When KLi9Ba17Sc9Ge12Si6 (Pmm2, no. 25) is calculated with r²SCAN+rVV10, the K0 is 37 GPa.
We ran r²SCAN on HfNb5S8 (Pm, no. 6) and found that its K0 is 85 GPa.
When In12Ga11Si2P23 (Pm) is calculated with r²SCAN, the K0 is 76 GPa.
When CsYRu4Ge2As2 (P4/mmm, no. 123) is calculated with r²SCAN, the K0 is 67 GPa.